DFT results

With RPBE, we obtain for an Si2N• center near the Si4O5N2/Si(001) interface (3.7 Å into the amorphous Si4O5N2 from interface 2, total charge 0, reaction: N-H + H′2 → N-H′ + HH′) (remark: one path at one site in one model; not checked against measurements) an initial-state energy relative to the isolated neutral passivated site and gas-phase H2 of 0.12 eV, a transition state (TS) energy with the non-interacting neutral passivated defect and H2 gas molecule as the reference of 3.40 eV and a relative energy of the final state (zero = neutral passivated site alone + H2 gas) of 0.38 eV.

Calculations on a Si dangling bond (backed by three Si, a centre of the Pb family) near the interface of (001) silicon with a Si2N2O overlayer (0.8 Å into the Si from interface 1, total charge 0, reaction: Si-H + H′2 → Si-H′ + HH′) with HSE06 hybrid DFT (remark: one path at one site in one model; this method missed its lab check) yield an initial-state energy relative to the isolated neutral passivated site and gas-phase H2 of 0.62 eV, a transition state (TS) energy with the non-interacting neutral passivated defect and H2 gas molecule as the reference of 3.02 eV and a relative energy of the final state (zero = neutral passivated site alone + H2 gas) of 0.51 eV.

With r2SCAN meta-GGA, we obtain for an unsaturated bond on a Ga atom bonded to three N atoms, close to the interface of Si3N4 on the polar faces of GaN (0.6 Å into the GaN from interface 1, the Ga face, (0001), of GaN against Si3N4, total charge 0, reaction: Ga-H + H′2 → Ga-H′ + HH′) (remark: one path at one site in one model; the H2 is bound to the site; not checked against measurements) an initial-state energy relative to the isolated neutral passivated site and gas-phase H2 of 0.82 eV and a transition state (TS) energy with the non-interacting neutral passivated defect and H2 gas molecule as the reference of 1.53 eV.

Calculations on a Si dangling bond (three O back bonds) near the SiO2/Si(001) interface (model 3) (3.6 Å into the amorphous SiO2 from interface 2, total charge 0, reaction: Si-H + H′2 → Si-H′ + HH′) with r2SCAN meta-GGA (remark: one path at one site in one model; the same calculation in HSE06 missed its lab check) yield an initial-state energy relative to the isolated neutral passivated site and gas-phase H2 of 0.28 eV, a transition state (TS) energy with the non-interacting neutral passivated defect and H2 gas molecule as the reference of 2.62 eV and a relative energy of the final state (zero = neutral passivated site alone + H2 gas) of -0.01 eV.